Simulation summary

| compound | space group | case | functional | remark | result |
|---|---|---|---|---|---|
| the gas-phase dissociative electron attachment e⁻ + SnCl3(NEt2) → SnCl2(NEt2)⁻ + Cl | - | - | PBE0-D3(BJ)//ωB97X-D3(BJ) | not checked against measurements | thermochemical threshold at 0 K 0.31 eV |
| atomistic model 2 of SiO2 on the (001) surface of silicon | - | O atom (bonded to 2 Si at 1.67 to 1.68 Å with an angle of 142°; 2.9 Å from the defect's centre; 2.0 Å into the Si from the interface) at a regular Si-Si bond with added 2 H (charge 0; 1.3 Å into the Si from the interface) in a stack | HSE06 ΔSCF | atoms' shifts narrowly missed their lab check; one small model of the interface; atoms move off their sites; the named bond stays whole, and another breaks | change in the same atom's O 1s binding energy on introducing the defect -0.05 eV |
| indium zinc oxide (amorphous, 5 In per 1 Zn) | - | O atom (neighbours In at 2.05 Å (which has 5 O), In at 2.10 Å (6 O), In at 2.19 Å (6 O); H at 2.28 Å; 2.28 Å from the defect) at interstitial H (charge -1; as H on metal; nearest metals In at 1.9 Å, In at 2.0 Å, In at 2.2 Å, In at 3.2 Å and Zn at 3.3 Å) | HSE06 ΔSCF on r2SCAN geometries | not checked against measurements; a learned potential made the glass; usually not the lowest form at this charge; without the cell's charged background, about 0.2 eV higher per unit of positive charge | O 1s core-level binding energy shift relative to the O average in the defect-free film -0.65 eV |
| trimethylsilylated α-cristobalite SiO2(101) with 2.4 OSiMe3 and 2.4 OH per nm² | - | etch step (*O)Si(CH3)3 + FNO(g) → (*O)SiF(CH3)2 + CH3(NO)(g) (FNO replacing CH3), 1.63 nm² surface cell | HSE06-D3(BJ)//r2SCAN+rVV10 | r2SCAN+rVV10 missed its lab check on barriers; a lower path may exist | reaction barrier with respect to the adsorbed reactant 1.50 eV; transition-state energy relative to the separated reactants 1.40 eV; overall energy barrier, desorption included (largest energy rise from any state to any later state) 1.50 eV |
| monoclinic hafnium dioxide | - | nickel interstitial defect (Ni_i), charge +3, spin 1/2, about C1 symmetry, nucleus: O with 1 Ni at 1.83 Å and 3 Hf at 2.18 to 2.28 Å, 1.83 Å from the atom with the most spin | DD-PBE0 on HSE06 geometries | - | ¹⁷O A_iso -4.32 MHz; ¹⁷O axial hyperfine parameter b with A∥ = a + 2b 3.35 MHz; CQ(¹⁷O) -6.32 MHz; integrated spin magnetization in the atom's Voronoi volume -0.022 electrons |
| diamond cubic Si | Fd-3m | Sn on Si's site next to interstitial H, charge -1, atom: Sn with 4 Si at 2.56 to 2.70 Å, part of the defect | HSE06 ΔSCF on r2SCAN geometries | such values missed their lab check, which had only other elements; one k-point can split like atoms by about 0.3 eV | Sn 3d core-level binding energy shift relative to substitutional Sn on the Si site in charge state 0 -0.73 eV |
| non-crystalline In–Ga–Zn oxide with [In]:[Ga]:[Zn] = 1:4:1 | - | Ga atom (neighbours O at 1.82, 1.86, 1.88 and 1.88 Å; nearest metal Ga at 2.82 Å; 4.3 Å from the defect) at an O vacancy (charge +1; the missing O was bonded to 1 In and 3 Ga; nearest metals Ga at 1.8 Å, Ga at 2.1 Å, Ga at 2.5 Å, In at 2.5 Å and Ga at 3.2 Å) | DFT (r2SCAN) | not checked against measurements; a learned potential made the glass; this method's Ga and In couplings were 30 to 70% too small in two measured radicals; the isotropic part lacks core polarization; this form is never the stable one in HSE06 | ⁶⁹Ga isotropic hyperfine coupling constant 27.1 MHz; ⁶⁹Ga hyperfine tensor eigenvalue closest to zero 25.9 MHz; ⁶⁹Ga HFC tensor principal value of intermediate magnitude 26.1 MHz; ⁶⁹Ga HFC tensor principal value of greatest magnitude 29.3 MHz |
| substitutional Cl on the O site in amorphous In-Zn-O (In:Zn = 1:1) | - | at an O site originally bonded to Zn at 1.96 Å, In at 2.09 Å, In at 2.14 Å, Zn at 2.22 Å, Fermi level at the conduction band minimum, against ½Cl2 and ½O2 | DFT (r2SCAN) | a learned potential made the glass; not checked against measurements; one site in one model | formation energy at charge +1 0.61 eV |
| dissociative ionization of gas-phase CoCl(OH) by electron impact to give Co(OH)⁺ + Cl + 2e⁻ | - | - | B2GP-PLYP-D3(BJ)//ωB97X-D3(BJ) | not checked against measurements | thermochemical threshold at 0 K 12.44 eV |
| copper | #225 | foreign Si atom on the (100) crystal face, surface: vicinal (9 -1 1), unreconstructed, step direction: [011], terrace width: 11.4 Å, line density: 1 Si per 7.6 Å of step, site: terrace center, top layer, substituting Cu | DFT (PBEsol) | - | height h above the ideal (unrelaxed) terrace -0.06 Å; shortest silicon-copper distance 2.42 Å |
| InGaZnO4 (amorphous, quench rate = 3 K/ps) | - | 24 Ga atoms, undefected host, quenched structure no. 5 | LAK on r2SCAN geometries | such values missed their lab check; a learned potential made the glass | mean absolute C_Q(⁷¹Ga) (all sites) 15.6 MHz; mean absolute value of C_Q (eQV_zz/h) for ⁷¹Ga in the 19 GaO4 units 16.3 MHz; mean absolute value of C_Q (eQV_zz/h) for ⁷¹Ga in the 4 GaO5 units 14.5 MHz |
| interface between fcc Cu(111) and hcp Ru(0001) with 6.8 interfacial oxygen atoms per nm² | - | stacking from bottom to top, 13:12 coincidence cell, strain ≤ 1.4%, close-packed rows rotated by 16° from one crystal to the next | LAK + Landauer transport | the same calculation in r2SCAN missed its lab check on sharp joins of pure metals; an idealized interface; a lower structure may exist | RA 1.36 fΩ m²; mean probability of electron backscattering into the lower Cu for incidence from that side 57.2 %; average probability that an electron coming from the upper Ru is reflected 72.6 %; areal Landauer conductance 0.4762 ×10¹⁵ S/m² |
| loss of F⁻ from PF2 on gas-phase electron attachment to leave neutral PF | - | - | B2GP-PLYP-D3(BJ)//ωB97X-D3(BJ) | not checked against measurements | thermochemical threshold at 0 K 1.70 eV |
| Sr substituting for Ba at the 180° domain wall on (100) in tetragonal BaTiO3 | - | under SrTiO3 epitaxial constraint on a and b, charge state 0, defect at (0, 0, 0) in paraelectric-cell coordinates, wall area per defect 65 Å² | LDA on r2SCAN+rVV10 geometries | not checked against measurements | binding energy of the defect to the domain wall, positive for attraction 0.000 eV; magnitude of ΔE between the domains on either side of the wall 0.000 eV |
| Cl on O's site in amorphous In-Ga oxide (In:Ga = 1:5) | - | at an O site originally bonded to Ga at 1.85 Å, Ga at 1.86 Å, In at 2.18 Å, Fermi level at the conduction band minimum, against ½Cl2 and ½O2 | hybrid DFT (HSE06) | a learned potential made the glass; not checked against measurements; one site in one model | formation energy at charge +1 2.39 eV |
| gaseous GeBrI2 | - | name: bromodiiodogermyl radical | ωB97M-V//ωB97X-D3(BJ) | not checked against measurements | vertical ionisation energy (VIE) 8.55 eV; adiabatic IP 7.79 eV; adiabatic electron affinity (AEA) 3.83 eV |
| fluorine-passivated wurtzite ZnO(10-10) with 11.9 fluorine atoms per nm² | - | reaction Zn(N2H4)* + N2H4(g) → Zn(N2H4)2* at a top Zn atom (originally bonded to 4 F and 1 O), 1.34 nm² surface cell | HSE06-D3(BJ)//r2SCAN+rVV10 | not checked against measurements; a state may be metastable; the surface is metastable, as it has a lower form | reaction energy for uptake of the ligand -1.48 eV |
| Co at the coincidence-site interface formed by Cu(111) and wurtzite-type AlN(000-1) with N termination | - | substituting on the most compressed Cu site, one solute atom per 0.72 nm², matched at 13:9 surface cells, rotated by 13.9°, AlN strained by -2.2% and -2.2% | DFT (r2SCAN) | not checked against measurements; an idealized interface, with no sites tried inside the AlN | ΔE_seg (bulk Cu substitutional reference, negative = exothermic segregation) 0.08 eV |
| one Zr atom on free-standing monolayer 1H-MoS2 with two S vacancies, one in each face and as close as they can be | - | at the transition state for passing through | r2SCAN+rVV10 | - | energy penalty for distorting the sheet 5.27 eV |
| (NH2 + H)/AlN(10-10) at a coverage of one NH2 on each surface Al and one H on each surface N | - | reaction N-AlMeCl* + H → N-AlCl(CH2)* + H2 (hydrogen abstraction by a radical; following N-H* + AlMe2Cl → N-AlMeCl* + CH4; the grafted Al is bonded to one N and one NH2 of the surface), 0.93 nm² supercell | r2SCAN+rVV10 | not checked against measurements | reaction energy from separated reactants to separated products -0.28 eV; pre-desorption reaction energy E_rxn (vs. separated reactants) -0.33 eV; gaseous product desorption energy 0.05 eV |
| ordered Hf0.5Zr0.5O2 | #7 | vacancy–carbon complex (V_O–C_O), polar orthorhombic phase, Hf and Zr in alternate (001) planes, charge -2, on the O site with 2 Hf at 2.13 to 2.25 Å and 2 Zr at 2.13 to 2.26 Å and the O site with 2 Hf at 2.12 to 2.24 Å and 2 Zr at 2.15 to 2.26 Å, atom: C with 2 Zr at 2.09 to 2.10 Å, 2 Hf at 2.12 to 2.19 Å and 2 O at 2.65 to 2.70 Å, part of the defect | HSE06 ΔSCF on r2SCAN geometries | such values missed their lab check | C 1s core-level binding energy shift relative to substitutional C on the O site in charge state -2 0.10 eV |
| SiF3N(CH3)2* → SiF2N(CH3)2* + F* on the Si-terminated CoSi2(111) surface | - | - | optB88-vdW//rev-vdW-DF2 | the same calculation in rev-vdW-DF2 missed its lab check; the saddle is mainly another motion than the bond's breaking | activation energy from the adsorbed reactant 0.55 eV; transition-state energy relative to the gas-phase reactant -0.07 eV |
| third transition state in the aqueous cleavage of the Si-N bond of Si(NH2)2F-NHSiH3 (a cluster model of silicon nitride) by HF with H3PO4 | - | 3 further explicit waters, etchant at 1 mol/L, its parts already together, associative path; at this point: Si-O forms | ωB97M-V/SMD//B3LYP-D4 | - | Wiberg bond index of the Si–N bond to the leaving group 0.76; charge of the central Si in Knizia's intrinsic atomic orbital scheme 1.87 e; charge of the departing N atom in the intrinsic atomic orbital basis -1.20 e; Wiberg bond order of the Si–O bond being formed 0.11 |
| zirconium trialuminide | #139 | D0_23 structure, 0.2 at.% excess Zr | r2SCAN + dilute-defect thermodynamics | this method missed its lab check on diffusion in compounds | c-axis effective activation energy for diffusion mediated by Al vacancies at 300 °C, E_f + Em 2.34 eV |